DFT results

Q: What does r2SCAN+rVV10 with HSE06 band edges give for S on Se's site in 2H-MoSe2 (P63/mmc)?
A: The single stable charge state of the dopant is 0.00 e.